Calculated properties

Crystal	Space group	Theory	Result
BaPb2(BO3)2	P-3, trigonal	r²SCAN+rVV10	splitting of the top two valence bands 0.19 eV
LiLa2PtO6	P21/c, monoclinic	r2SCAN	bulk resistivity times mean free path along the axis where the product is largest 224 ×10⁻¹⁶ Ω m²; transport spin polarization Pt -98 %
Sc2IrPtAl4	Amm2, orthorhombic	r2SCAN	bulk resistivity times mean free path along the axis where the product is largest 16.8 ×10⁻¹⁶ Ω m²
EuGeF6	Fm-3m, cubic	r2SCAN	shear elastic modulus 21.0 GPa; tensile modulus 56.2 GPa; Poisson's ratio (μ) 0.34; theoretical density 3.75 g/cm³; inverse volume compressibility 57.5 GPa; universal elastic anisotropy (AU) 11
Mg2Ni3Ga4	Fmmm, orthorhombic	r2SCAN	magnitude of the Ga quadrupole coupling constant 30.6 MHz; highest zero-field quadrupole resonance frequency of the Ga nuclei 15.9 MHz
NdPtSn	P-62m, hexagonal	r2SCAN	lightness (L*) 76; CIE 1976 a* coordinate 4; CIELAB b* (+ yellow, − blue) 4; CIELAB chroma 6
C11H8Br2N4	Cc, monoclinic	r²SCAN+rVV10	hole effective mass along the b axis 2.6 mₑ; hole mass 2° off the c-axis 9.8 mₑ
LiGaCrO4	C2/c, monoclinic	r²SCAN+U	electron mass 7° off the a-axis 2.5 mₑ; electron m* (∥ b) 2.9 mₑ; electron effective mass at 7° from the normal to the ab plane 4.6 mₑ
KNa2P3O6N3H3·2H2O	P-1, triclinic	r2SCAN	potassium electric field gradient (Vzz) 1.26 ×10²¹ V/m²; K-site field-gradient asymmetry parameter 0.59; magnitude of the K quadrupole coupling constant 1.84 MHz; highest zero-field quadrupole resonance frequency of the K nuclei 0.974 MHz
EuOsRhB2	F222, orthorhombic	r2SCAN	density of states at the Fermi level with spin-orbit coupling 0.89 per eV per atom
Y3PdCu3	Imm2, orthorhombic	r2SCAN	interband part of Im ε(ω) at a photon energy of 3 eV 9.6; interband part of Im ε(ω) at a photon energy of 5 eV 5.4
RuRh2Au	P4/mmm	r2SCAN	first-neighbor distance r(Ru–Rh) 2.64 angstrom; nearest-neighbour Au–Au distance 2.73 angstrom